BeCdZn2S4 [R3m], +1.5% biaxial strain in the (0001) plane by DFT (PBEsol) -> min. optical phonon freq. at Γ (imag. as negative) 43.19 cm^-1, mean electronic dielectric constant ε_∞ 5.991, zero-frequency electronic refractive index (directional average) 2.448, optical birefringence (extraordinary minus ordinary) 0.024
ScPt2Cu [I4/mmm, No. 139] by DFT (PBEsol) -> min. optical phonon freq. at Γ (imag. as negative) 110.3 cm^-1, ab-plane electron-phonon resistivity at 300 K 9.548 μΩ cm, phonon-limited resistivity along the c axis at 300 K 6.889 μΩ cm, electron-phonon interaction constant lambda 0.178, electron mean free path (EMFP) at 300 K 16.59 nm
K3LuBi2O8 [P-3m1] by SevenNet-0 (machine-learned potential) -> min. optical phonon freq. at Γ (imag. as negative) -84.04 cm^-1
NiPtH6 [R-3, No. 148] by DFT (PBEsol) -> min. optical phonon freq. at Γ (imag. as negative) 114.8 cm^-1
B20 PtAl, -0.8% (111) biaxial strain by EAM (force field) -> min. optical phonon freq. at Γ (imag. as negative) 46.85 cm^-1
P [R-3m, No. 166] by PET-OMat-S+D3(BJ) (machine-learned potential) -> min. optical phonon freq. at Γ (imag. as negative) 64.88 cm^-1
PdO2 [P-3m1, No. 164] by PET-MAD-S 1.6+D3(BJ) (machine-learned potential) -> min. optical phonon freq. at Γ (imag. as negative) 502.4 cm^-1, isotropic average of the lattice thermal conductivity tensor at 300 K 135.2 W m-1 K-1, basal-plane (⊥ c) lattice thermal conductivity at T = 300 K 200.9 W m-1 K-1, c-axis κ_lat at 300 K 3.943 W m-1 K-1, lattice thermal conductivity (κ_xx + κ_yy + κ_zz)/3 at 300 K with one isotope per element 161.6 W m-1 K-1
L12 Ni3Ge [Pm-3m], -4.5% biaxial strain in the (111) plane by DFT (PBEsol) -> min. optical phonon freq. at Γ (imag. as negative) 156.5 cm^-1
LaZrCo2Ge2 [P-3m1, No. 164] by DFT (PBEsol) -> min. optical phonon freq. at Γ (imag. as negative) 99.94 cm^-1
AgCd2AlTe4 [I-42m], at 4.5 GPa by DFT (r2SCAN) -> min. optical phonon freq. at Γ (imag. as negative) 17.78 cm^-1, mean electronic dielectric constant ε_∞ 7.516, zero-frequency electronic refractive index (directional average) 2.742
TaBiO5 [C2/c, No. 15] by PET-OMat-S (machine-learned potential) -> min. optical phonon freq. at Γ (imag. as negative) 26.06 cm^-1
Nb3CrMo4 [P4/mmm] by PET-OMat-S (machine-learned potential) -> min. optical phonon freq. at Γ (imag. as negative) 59.89 cm^-1
Co2PdSn4 [R-3m, No. 166] by DFT (PBEsol) -> min. optical phonon freq. at Γ (imag. as negative) 93.01 cm^-1
LiBa2AgP2 [P-6m2, No. 187] by vdW-DF-cx -> min. optical phonon freq. at Γ (imag. as negative) 71.90 cm^-1
Pb2GeTe2F2 [P-4m2, No. 115], in the Ba2GeTe2F2 lattice by PBEsol+SOC -> min. optical phonon freq. at Γ (imag. as negative) -62.07 cm^-1
Sc4TiO8 [C2/m], +0.75% biaxial strain in the (010) plane by DFT (r2SCAN) -> min. optical phonon freq. at Γ (imag. as negative) -198.9 cm^-1, mean electronic dielectric constant ε_∞ 4.441, zero-frequency electronic refractive index (directional average) 2.107
Sr2MnSeO6 [I4/m] by DFT (PBEsol) (remark: not the ground state) -> min. optical phonon freq. at Γ (imag. as negative) -293.8 cm^-1
TiTeSe2S2 [P-1, No. 2] by rVV10 -> min. optical phonon freq. at Γ (imag. as negative) -83.64 cm^-1
η-AuSn4 [Ccce] by DFT (r2SCAN) -> min. optical phonon freq. at Γ (imag. as negative) 32.18 cm^-1
TaAg2In [P4mm, No. 99] by DFT (PBEsol) -> min. optical phonon freq. at Γ (imag. as negative) 76.99 cm^-1, ab-plane electron-phonon resistivity at 300 K 13.00 μΩ cm, phonon-limited resistivity along the c axis at 300 K 19.09 μΩ cm, electron-phonon interaction constant lambda 0.256, electron mean free path (EMFP) at 300 K 10.68 nm
La3AuCu2 [P4/mmm, No. 123] by HSE12 -> min. optical phonon freq. at Γ (imag. as negative) 42.53 cm^-1
TaWAl2 [Pm] by EAM (force field) (remark: doubtful: it relaxed to a cell whose proportions differ from the given one's by over 8%) -> min. optical phonon freq. at Γ (imag. as negative) 74.64 cm^-1
WAl2Cu [P4/mmm, No. 123] by SG4 -> min. optical phonon freq. at Γ (imag. as negative) 93.81 cm^-1
Zr2Bi [I4/mmm, No. 139], in the Ti2Bi lattice by PET-MAD-S 1.6 (machine-learned potential) -> min. optical phonon freq. at Γ (imag. as negative) 61.01 cm^-1
Ni3FeAl4 [P4/mmm, No. 123] by DFT (PBEsol) -> min. optical phonon freq. at Γ (imag. as negative) 124.2 cm^-1
TiIrZn2 [F-43m, No. 216] by PET-MAD-S 1.6 (machine-learned potential) -> min. optical phonon freq. at Γ (imag. as negative) 119.5 cm^-1
Pb3CdSe2Te2 [R-3m, No. 166] by GFN1-xTB (tight binding) -> min. optical phonon freq. at Γ (imag. as negative) 43.30 cm^-1
KNaZn2As2 [P-3m1] by PET-OMat-S (machine-learned potential) -> min. optical phonon freq. at Γ (imag. as negative) 44.45 cm^-1
Cu2SnSb [R-3m, No. 166], in the Au2SnSb lattice by BEEF-vdW -> min. optical phonon freq. at Γ (imag. as negative) 17.08 cm^-1
Ga4BSb5 [Imm2, No. 44] by DFT (r2SCAN) -> min. optical phonon freq. at Γ (imag. as negative) 51.33 cm^-1, isotropic average of the lattice thermal conductivity tensor at 300 K 21.26 W m-1 K-1, lattice thermal conductivity (κ_xx + κ_yy + κ_zz)/3 at 300 K with one isotope per element 21.72 W m-1 K-1
TbFe2B2 [I4/mmm, No. 139] by MACE-MPA-0 (machine-learned potential) -> min. optical phonon freq. at Γ (imag. as negative) 119.5 cm^-1
CuSnSb2 [Cmmm, No. 65] by PET-MAD-S 1.6 (machine-learned potential) -> min. optical phonon freq. at Γ (imag. as negative) 58.87 cm^-1